Computed values

Within TM, a (110) slab of VSnS₄ (space group Imma) (9.8-Å-thick slab) is found to have a density of states N(E) averaged over approximately EF ± 0.2 eV of 0.285 states/eV per atom and a largest local magnetic moment (spin contribution) of 1.320 μB.
A (010) slab of FeNiSe₄ (space group P2₁/c) (11.6-Å-thick slab) was studied in LDA, where its density of states N(E) averaged over approximately EF ± 0.2 eV equals 0.625 states/eV per atom and its largest local magnetic moment (spin contribution) equals 0.000 μB.